Computed values

Crystal	Symmetry	Case	Theory	Result
Bi$_3$OSr$_5$	Pnma	-	r2SCAN+rVV10	ΔH$_f$ -1.5 eV per atom
Sc2MoO6	P42/mnm	-	r2SCAN+rVV10	volume per atom 12 A^3/atom
ZrTi3	P63/mmc	-	r2SCAN	net magnetization 0.0 μB per atom
C$_2$HfTa	R$\bar{3}$m	-	r2SCAN	net transport spin polarization along the majority-spin direction 0.00 %; minimum plasma frequency over all directions 6.30 eV; largest principal plasma frequency 6.67 eV; ρλ product 10.2 10⁻¹⁶ Ω m²; (ρλ)_min (best transport axis) 9.5 10⁻¹⁶ Ω m²; worst-axis ρλ product 10.6 10⁻¹⁶ Ω m²
BaCaSn	Pnma	(112) surface	r2SCAN	surface formation energy 0.7 J/m2
O$_6$Sn$_2$Ti	P4$_2$/mnm	-	r2SCAN	Debye-averaged speed of sound 4.51 km s⁻¹; maximum speed of sound in any direction 8.53 km s⁻¹; lowest elastic wave velocity along any direction 2.68 km s⁻¹; acoustic impedance Z (polycrystal) 46.6 MRayl; amorphous limit of the lattice thermal conductivity at 300 K from the Cahill model 1.34 W m⁻¹ K⁻¹
Cu$_2$O$_7$Sr$_4$	P2$_1$/c	-	Boltzmann equation in r2SCAN+U	κ$_C$/(κ$_P$ + κ$_C$) at T = 300 K (r2SCAN+U phonon BTE) 10.40 %; maximum-to-minimum directional phonon thermal conductivity ratio at 300 K from r²SCAN+U 1.34; lowest directional κ$_L$ at 300 K (r²SCAN+U) 3.31 W m⁻¹ K⁻¹; average frequency-normalised phonon broadening at 300 K at the r2SCAN+U level 2.9 %; average lattice thermal conductivity at 300 K from the Boltzmann transport equation with r2SCAN+U 3.77 W m⁻¹ K⁻¹
AgAlCdTe$_3$	Cm	-	a photodiode's simulation (drift-diffusion, with HSE06's gap and AMSET on r2SCAN's bands)	photodiode f$_{3dB}$ 11.99 GHz; product of 3 dB bandwidth and QE 11.99 GHz; saturation current density J$_{sat}$ 462.2 A/cm²; quantum efficiency at a wavelength of 355 nm 100 %
(110)-oriented GeZr$_2$ surface	I4/mcm	-	r2SCAN	surface formation energy 2.2 J/m2
BiLiPd$_4$	C2/m	-	r2SCAN	modulus of elasticity in shear 29 GPa; modulus of elasticity 81 GPa
Sc5GeS4	I4/m	-	r2SCAN	net magnetization 0.0 μB per atom
Co$_6$FeTi$_5$	Immm	-	r2SCAN	net magnetization 0.8 μB per atom
Nb$_2$O$_{10}$TiU	Fddd	-	Boltzmann equation in the hybrid HSE06	fractional contribution of the wave-like channel to κ$_{ph}$ at T = 300 K (BTE, HSE06 force constants) 23.65 %; highest-to-lowest directional ratio of lattice thermal conductivity κ$_l$ at 300 K obtained by solving the BTE with HSE06 1.42; HSE06 lattice thermal conductivity along the least conductive direction at 300 K 2.79 W m⁻¹ K⁻¹; average fractional linewidth Γ/ω at T = 300 K from the HSE06 phonon BTE 3.17 %; average lattice thermal conductivity at 300 K from the Boltzmann transport equation (HSE06) 3.42 W m⁻¹ K⁻¹
B$_2$Cu$_2$SSe$_3$	C2	-	r2SCAN, static, by perturbation theory	zero-frequency NLO coefficient d for co-polarized fields, maximized over direction 15.78 pm/V; d$_{powder}$(ω = 0) 11.22 pm/V
β-diniobium nitride	P$\bar{3}$1m	-	r2SCAN+rVV10, from the optical spectrum	Drude plasma frequency 3.92 eV
AlCu$_2$InTe$_4$	I$\bar{4}$	-	HSE06+D3	ΔH$_f$ -0.4 eV per atom
Ca$_2$Ni$_3$O$_8$	C2/m	-	r2SCAN+rVV10	ΔH$_f$ -1.7 eV per atom
MoRu$_2$	C2/m	-	r2SCAN	net magnetization 0.0 μB per atom
As$_2$ClLa$_3$	Immm	-	linear response in r2SCAN	dimensionless e-ph coupling constant 0.31
(001)-oriented Fe$_6$Ga$_6$Ho surface	Immm	-	r2SCAN	surface formation energy 1.7 J/m2
ordered ZnTe$_{0.2}$Se$_{0.8}$	I$\bar{4}$m2	-	r2SCAN+rVV10, harmonic	lowest cell-doubling phonon frequency (r2SCAN, negative if imaginary) 29 cm⁻¹; r2SCAN maximum zone-center phonon frequency without the nonanalytic correction 238 cm⁻¹; frequency of the lowest-lying optic mode at the Brillouin-zone centre (r²SCAN, imaginary taken as negative) 47 cm⁻¹; ⟨ω$_{ph}$⟩ (r2SCAN) 150 cm⁻¹; DFT-r2SCAN zero point energy 27.9 meV per atom; first phonon band gap edge ratio from r2SCAN (upper/lower, 1 when there is no gap) 1
LaRhTeO6	P-31c	-	HSE06	computed E$_g$^dir 4.18 eV
Lu$_2$O$_6$U	P321	temperature: 900, bands: hse06, carriers: electrons, doping: 19	strained cells' stresses (r2SCAN)	longitudinal modulus C$_L$ as entered in AMSET 206 GPa
CsH$_3$Mn	R$\bar{3}$m	-	HSE06	computed E$_{gap}$ 2.0 eV